compound; symmetry; system; theory; result
monoclinic Cu₂GeS₃; Cc; S 2p core level, reference: 2H-TaS2, in space group 194; DFT-r2SCAN; "VBM-referenced binding energy (BE) 162.52 eV; core-level shift (CLS) 1.71 eV; initial-state core-level shift 1.39 eV; core-level shift due to final-state effects 0.33 eV"
trigonal CaAl₂Si₂; P-3m1; -; DFT-r2SCAN; "Ca-projected mean phonon frequency 163 cm-1; Al-projected mean phonon frequency 259 cm-1; Si-projected mean phonon frequency 279 cm-1"
triclinic HgC₁₂N₆H₈Br₂; P-1; n-type carriers; HSE06 + spin-orbit coupling; "thermopower at 600 K for a doping level of 1e+18 cm⁻³ -698 uV/K; thermopower at 600 K for a doping level of 1e+19 cm⁻³ -500 uV/K; thermopower at 600 K for a doping level of 1e+20 cm⁻³ -301 uV/K; thermopower at 600 K for a doping level of 1e+21 cm⁻³ -99 uV/K"
rhombohedral CaHgO₂; R-3m; hole transport; HSE06 + spin-orbit coupling; "thermopower at 300 K for a doping level of 1e+18 cm⁻³ 560 uV/K; thermopower at 300 K for a doping level of 1e+19 cm⁻³ 365 uV/K; thermopower at 300 K for a doping level of 1e+20 cm⁻³ 190 uV/K; thermopower at 300 K for a doping level of 1e+21 cm⁻³ 81 uV/K"